First-principles data

formula & space group & method & average Bader volume of Gd [Å^3] & average Bader volume of V [Å^3] & average Bader volume of O [Å^3] \\
\hline
GdO$_4$V & #125 & DFT-r2SCAN & 14.0 & 6.9 & 12.9 \\